Calculated properties

r2SCAN + T-matrix and Boltzmann transport gives an interstitial Fe atom in periclase (magnesium oxide) (q = +3, 5 unpaired spins, without phonon-carrier scattering) (remark: this method missed its lab check on dopants that give free carriers; the defect's scattering is probably a little low; leaves out scattering by the defect's spin or reorientation) a critical defect concentration for a 10% drop in κL at room temperature of 9.1e+18 cm⁻³ and a critical defect concentration for a 50% drop in κL at room temperature of 1.3e+20 cm⁻³.